First-principles data

the aqueous oxidation of the Si-P bond of SiH2(OH)-PH2 (a cluster model of phosphorus-doped silicon) by peracetic acid, 3 further explicit waters, etchant at 1 mol/L, multistep oxidation / LC-ωPBE-D3(BJ)/SMD//B3LYP-D4 (remark: this method missed its lab check) / Gibbs free energy of TS4 (Si–O bond formation) relative to the separated reactants at 25 °C -299.2 kJ/mol / Gibbs energy of the fourth intermediate relative to the separated reactants (adduct after the oxidant has split, 25 °C) -314.6 kJ/mol / relative Gibbs energy of the post-reaction complex (25 °C, separated reactants as zero) -408.5 kJ/mol
aqueous cleavage of the Si-N bond of SiF3-NHSiH3 (a cluster model of silicon nitride) by water (helped by NH4⁺), 3 further explicit waters, etchant at 1 mol/L, associative path / PBE0-D3(BJ)/SMD//B3LYP-D4 (remark: this method missed its lab check; no saddle was found, so a constrained structure stands in for it) / TS4 Gibbs energy ΔG referenced to the separate reactants at 25 °C (Si–N bond rupture) 4.0 kJ/mol
aqueous cleavage of the Si-O bond of Si(CH(CH3)2)(OH)2-OSiH3 (a cluster model of a low-k film or a silane's monolayer) by HF with H3O⁺, 3 further explicit waters, etchant at 1 mol/L, its parts already together, associative path / ωB97M-V/SMD//B3LYP-D4 (remark: this method missed its lab check; in ωB97M-V/SMD it lies below a neighboring minimum, so is no barrier from that side) / TS4 Gibbs energy ΔG referenced to the separate reactants at 25 °C (Si–O bond rupture) 40.6 kJ/mol
the aqueous cleavage of the Si-Si bond of SiH2(SiH3)-SiH3 (a cluster model of silicon) by F⁻, 1 further explicit water, etchant at 1 mol/L, associative path / ωB97M-V/SMD//B3LYP-D4 (remark: this method missed its lab check; with so few waters the separated reactants lie too high, so the etchant seems too reactive) / relative Gibbs energy of TS4 (hydrogen transfer, 25 °C, separated reactants taken as zero) 52.1 kJ/mol / relative Gibbs energy of the post-reaction complex (25 °C, separated reactants as zero) -63.2 kJ/mol
Si–O bond scission in aqueous Si(OH)2F-OSiH3, a molecular model of SiO2, by H2O with the aid of H3PO4, 3 further explicit waters, etchant at 1 mol/L, associative path / DLPNO-CCSD(T)/CBS//B3LYP-D4 plus ωB97M-V/SMD solvation (remark: this method missed its lab check) / TS4 Gibbs energy ΔG referenced to the separate reactants at 25 °C (Si–O bond rupture) 60.9 kJ/mol / relative Gibbs energy of the post-reaction complex (25 °C, separated reactants as zero) 34.3 kJ/mol
aqueous cleavage of the Si-F bond of SiF3-F by HO2⁻ (keeping its O-O bond), 3 further explicit waters, etchant at 1 mol/L, associative path / ωB97M-V/SMD//B3LYP-D4 (remark: this method missed its lab check) / Gibbs energy of the fourth transition state relative to the separated reactants (Si-F breaks and 3 H transfers, 25 °C) -34.2 kJ/mol / relative Gibbs energy of the post-reaction complex (25 °C, separated reactants as zero) -60.4 kJ/mol
HF2⁻-mediated Si–Ge bond scission in the SiGe model cluster SiH2F-GeH3 in water, 3 further explicit waters, etchant at 1 mol/L, associative path / r2SCAN-D4/SMD//B3LYP-D4 (remark: this method missed its lab check; in ωB97M-V/SMD it lies below a neighboring minimum, so is no barrier from that side) / ΔG(isolated reactants → TS4 with 2 H transfers) at 25 °C 9.8 kJ/mol
the aqueous cleavage of the Si-N bond of SiF3-NHSi(OH)3 (a cluster model of silicon nitride) by HF2⁻, 3 further explicit waters, etchant at 1 mol/L, associative path / PBE0-D3(BJ)/SMD//B3LYP-D4 (remark: this method missed its lab check) / relative Gibbs free energy of transition state 4 at 25 °C (Si–N bond cleavage and H transfer, separated reactants = 0) -31.3 kJ/mol / relative Gibbs energy of the post-reaction complex (25 °C, separated reactants as zero) -79.6 kJ/mol
wet-etch step in which aqueous H3PO4 breaks the Si-O bond of the arsenic-doped oxide model SiF3-OAs(OH)2, 3 further explicit waters, etchant at 1 mol/L, associative path / LC-ωPBE-D3(BJ)/SMD//B3LYP-D4 (remark: this method missed its lab check) / TS4 Gibbs energy ΔG referenced to the separate reactants at 25 °C (Si–O bond rupture) 43.4 kJ/mol / relative Gibbs energy of the post-reaction complex (25 °C, separated reactants as zero) 22.7 kJ/mol
the aqueous cleavage of the Si-N bond of Si(NH2)2F-NHSiH3 (a cluster model of silicon nitride) by HF, 4 further explicit waters, etchant at 1 mol/L, associative path / r2SCAN-D4/SMD//B3LYP-D4 (remark: this method missed its lab check; in ωB97M-V/SMD it lies below a neighboring minimum, so is no barrier from that side) / relative Gibbs energy of TS4 (hydrogen transfer, 25 °C, separated reactants taken as zero) -59.0 kJ/mol
H3O⁺-mediated Si–N hydrolysis in the SiN_x cluster model Si(NH2)F2-N(SiH3)2 in aqueous acid, 3 further explicit waters, etchant at 1 mol/L, associative path / PBE0-D3(BJ)/SMD//B3LYP-D4 (remark: this method missed its lab check) / TS4 Gibbs energy ΔG referenced to the separate reactants at 25 °C (Si–N bond rupture) 19.6 kJ/mol / relative Gibbs energy of the post-reaction complex (25 °C, separated reactants as zero) -48.7 kJ/mol
the aqueous cleavage of the Hf-O bond of Hf(OH)3-OZr(OH)3 (a cluster model of doped or mixed HfO2) by H3PO4, 3 further explicit waters, etchant at 1 mol/L, a path on which the metal first binds the new group / r2SCAN-D4/SMD//B3LYP-D4 (remark: this method missed its lab check; in ωB97M-V/SMD it lies below a neighboring minimum, so is no barrier from that side; includes the metal's uptake of water; the metal may hold too few waters; forms with a further bridge, which can be much lower, were left out) / ΔG(isolated reactants → TS4 with 2 H transfers) at 25 °C -104.3 kJ/mol / ΔG(TS5, Hf-O breaking) at 25 °C relative to separated reactants -83.9 kJ/mol
H3O⁺-mediated Si–N hydrolysis in the SiN_x cluster model Si(NH2)(OH)2-N(SiH3)2 in aqueous acid, 3 further explicit waters, etchant at 1 mol/L, associative path / LC-ωPBE-D3(BJ)/SMD//B3LYP-D4 (remark: this method missed its lab check) / TS4 Gibbs energy ΔG referenced to the separate reactants at 25 °C (Si–N bond rupture) 0.6 kJ/mol / relative Gibbs energy of the post-reaction complex (25 °C, separated reactants as zero) -22.4 kJ/mol
aqueous cleavage of the Si-N bond of Si(NH2)2(OH)-NHSiH3 (a cluster model of silicon nitride) by acetic acid, 3 further explicit waters, etchant at 1 mol/L, associative path / r2SCAN-D4/SMD//B3LYP-D4 (remark: this method missed its lab check) / Gibbs free energy of TS4 (Si–O bond formation) relative to the separated reactants at 25 °C -1.1 kJ/mol / relative Gibbs energy of intermediate 4 (adduct, 25 °C, separated reactants taken as zero) -29.6 kJ/mol / G_rel (TS5, H transfer, 25 °C, zero at separated reactants) 0.6 kJ/mol / G(fifth intermediate, adduct) − G(separated reactants) at 25 °C 0.6 kJ/mol / Gibbs energy of the sixth transition state relative to the separated reactants (H transfer, 25 °C) 4.6 kJ/mol / free-energy change for forming the sixth intermediate (adduct) from the separated reactants at 25 °C 2.5 kJ/mol
aqueous cleavage of the B-N bond of B(OH)2-NHBH2 (a cluster model of boron nitride) by HF with H3O⁺, 3 further explicit waters, etchant at 1 mol/L, its parts already together, associative path / PBE0-D3(BJ)/SMD//B3LYP-D4 (remark: this method missed its lab check) / relative Gibbs free energy of transition state 4 at 25 °C (B–N bond cleavage and H transfer, separated reactants = 0) 39.2 kJ/mol / relative Gibbs energy of the post-reaction complex (25 °C, separated reactants as zero) -3.3 kJ/mol
the aqueous cleavage of the Si-N bond of Si(OH)3-NH2 (a cluster model of silicon nitride) by F⁻, 1 further explicit water, etchant at 1 mol/L, associative path / ωB97M-V/C-PCM//B3LYP-D4 (remark: this method missed its lab check; with so few waters the separated reactants lie too high, so the etchant seems too reactive) / TS4 Gibbs energy ΔG referenced to the separate reactants at 25 °C (Si–N bond rupture) 10.3 kJ/mol / relative Gibbs energy of the post-reaction complex (25 °C, separated reactants as zero) -38.1 kJ/mol
aqueous cleavage of the Si-O bond of Si(OH)2F-OSiH3 (a cluster model of SiO2) by water (helped by acetic acid), 3 further explicit waters, etchant at 1 mol/L, associative path / r2SCAN-D4/SMD//B3LYP-D4 (remark: this method missed its lab check) / TS4 Gibbs energy ΔG referenced to the separate reactants at 25 °C (Si–O bond rupture) 50.5 kJ/mol / relative Gibbs energy of the post-reaction complex (25 °C, separated reactants as zero) 13.5 kJ/mol
the aqueous cleavage of the Si-O bond of SiF3-OAs(OH)2 (a cluster model of arsenic-doped oxide) by OH⁻, 3 further explicit waters, etchant at 1 mol/L, associative path / PBE0-D3(BJ)/SMD//B3LYP-D4 (remark: this method missed its lab check; in ωB97M-V/SMD it lies below a neighboring minimum, so is no barrier from that side) / relative Gibbs energy of TS4 (hydrogen transfer, 25 °C, separated reactants taken as zero) -13.4 kJ/mol / Gibbs energy of the fifth transition state relative to the separated reactants (Si-O breaks and H transfer, 25 °C) -17.6 kJ/mol
the aqueous cleavage of the Si-C bond of Si(CH2SiH3)2(OH)-CH2SiH3 (a cluster model of SiC or SiCO) by acid hydrolysis with H3O⁺, 3 further explicit waters, etchant at 1 mol/L, dissociative path / r2SCAN-D4/SMD//B3LYP-D4 (remark: this method missed its lab check; no saddle was found, so a constrained structure stands in for it; in ωB97M-V/SMD it lies below a neighboring minimum, so is no barrier from that side; probably too high, as the hydronium must stay beside the bond) / Gibbs energy of the fourth transition state relative to the separated reactants (Si-O forms and H transfer, 25 °C) 102.6 kJ/mol
the aqueous cleavage of the Si-O bond of Si(OH)3-OAl(OH)2(H2O) (a cluster model of a silicate of Al) by HF, 3 further explicit waters, etchant at 1 mol/L, associative path / LC-ωPBE-D3(BJ)/SMD//B3LYP-D4 (remark: this method missed its lab check; includes the metal's uptake of water; the metal may hold too few waters; forms with a further bridge, which can be much lower, were left out) / ΔG(isolated reactants → TS4 with 2 H transfers) at 25 °C 22.9 kJ/mol / relative Gibbs energy of intermediate 4 (adduct, 25 °C, separated reactants taken as zero) 9.2 kJ/mol / ΔG(TS5, Si-O breaking) at 25 °C relative to separated reactants 17.2 kJ/mol / relative Gibbs energy of the post-reaction complex (25 °C, separated reactants as zero) -3.9 kJ/mol
Si–Si oxidation by HO2⁻(aq) in silicon modeled as the SiH(SiH3)F-SiH3 cluster, 3 further explicit waters, etchant at 1 mol/L, multistep oxidation / LC-ωPBE-D3(BJ)/SMD//B3LYP-D4 (remark: this method missed its lab check) / Gibbs energy of the fourth transition state relative to the separated reactants (Si-O forms, Si-Si breaks, O-O breaks and H transfer, 25 °C) 17.3 kJ/mol / relative Gibbs energy of the post-reaction complex (25 °C, separated reactants as zero) -542.3 kJ/mol
Si-N bond breaking by aqueous NH4⁺/HF2⁻ etchant in the Si nitride model cluster SiF3-NHSiH3, 3 further explicit waters, etchant at 1 mol/L, its parts already together, associative path / ωB97M-V/SMD//B3LYP-D4 (remark: this method missed its lab check; no saddle was found, so a constrained structure stands in for it) / TS4 Gibbs energy ΔG referenced to the separate reactants at 25 °C (Si–N bond rupture) -51.8 kJ/mol
H3PO4-assisted hydrolysis of the Si–N bond in the silicon nitride cluster model Si(NH2)F2-NHSiH3 in aqueous solution, 3 further explicit waters, etchant at 1 mol/L, associative path / PBE0-D3(BJ)/SMD//B3LYP-D4 (remark: this method missed its lab check; in ωB97M-V/SMD it lies below a neighboring minimum, so is no barrier from that side) / relative Gibbs energy of TS4 (hydrogen transfer, 25 °C, separated reactants taken as zero) -57.2 kJ/mol / Gibbs energy of the seventh transition state relative to the separated reactants (H transfer, 25 °C) -53.3 kJ/mol
OH⁻-mediated Si–Sn bond scission in the SiGeSn model cluster SiF3-SnH3 in water, 3 further explicit waters, etchant at 1 mol/L, associative path / r2SCAN-D4/SMD//B3LYP-D4 (remark: this method missed its lab check; in ωB97M-V/SMD it lies below a neighboring minimum, so is no barrier from that side) / relative Gibbs energy of TS4 (hydrogen transfer, 25 °C, separated reactants taken as zero) -85.8 kJ/mol